Calculated properties

r2SCAN, with a whole hole gives rhombohedral La₉BiP₆S₂ (R-3) (element: P, hole: whole) a P K-edge energy at the first inflection point (full core hole) of 2141.7 eV, a full-core-hole first-peak position in P 1s XAS of 2145.1 eV, a cross-section σ at the first phosphorus K-edge NEXAFS peak with a full 1s hole of 0.191 Mb and a position of the phosphorus K-edge absorption maximum in the full core-hole (FCH) approximation of 2145.1 eV.